Ca4Ga2N (calcium gallium nitride) (I41/amd), (101) surface, film thickness 9.3 Å by HISS → calculated bandgap 0.00 eV
Ta2WO6 (tantalum tungsten oxide) (P42/mnm) by DFT-r2SCAN → calculated bandgap 0.00 eV